Compound & Symmetry & Method & Result \\
\hline
ZnSn$_3$Se$_4$ & Amm2 & vdW-DF2 & E$_{form}$ -0.47 eV atom⁻¹ \\
Co$_4$LuYGe$_4$ & Cmmm & HISS & electronic density of states near the Fermi level (within about 0.4 eV) 0.211 states/eV per atom; arithmetic mean of the Voigt and Reuss shear moduli 104.4 GPa; VRH-averaged elastic modulus E 255.0 GPa; maximum zone-centre vibrational frequency of the computational cell 333.5 cm⁻¹; excess enthalpy over a mechanical mixture of I4/mmm YCo$_2$Ge$_2$ and I4/mmm LuCo$_2$Ge$_2$ 1.026 meV atom⁻¹; Poisson's ratio ν$_H$ in the Hill approximation 0.221 \\